Calculated properties

MoAl5 (P-62m) | HISS | bulk modulus B_0: 129 GPa